First-principles data

| Crystal | Space group | Theory | Result |
|---|---|---|---|
| MgZnO2 | Pmc21 | DFT-PBEsol | atomic volume 11.9 Å^3/atom |
| LuGaO3 | C2/m | DFT-PBE | electron effective mass m* 0.33 m₀ |